{"formula": "solid Sc(C5HMe4)2(allyl) (C5HMe4 has SMILES Cc1c(C)c(C)[cH-]c1C)", "case": "molecular crystal, space group P21/c, 4 formula units per primitive cell", "xc": "rev-vdW-DF2", "average length of the Sc–C bonds [Å]": 2.498, "closest approach of carbon and hydrogen atoms in different molecules [Å]": 2.73, "intermolecular d_min(H···H) [Å]": 2.21, "intermolecular d_min(C···C) [Å]": 3.54}